First-principles data

amorphous InGaZnO4 generated with a cooling rate of 270 K/ps, O atom (bonded to 1 In, 1 Ga and 2 Zn; to 1 In, 1 Ga and 1 Zn without the defect; 3.99 Å from the defect) at interstitial H (charge +1; as a hydroxyl; nearest metals Zn at 2.3 Å, Zn at 2.4 Å, Ga at 2.5 Å, Ga at 2.8 Å and In at 3.2 Å) by DFT-r2SCAN (remark: not checked against measurements; a learned potential made the glass; without the cell's charged background, about 0.2 eV higher per unit of positive charge; with the core hole its sign may differ) → O 1s XPS binding energy shift (initial-state approximation) referenced to the mean of all O sites in the defect-free film 0.21 eV, initial-state ΔBE(O 1s) vs. the same atom without the defect 0.46 eV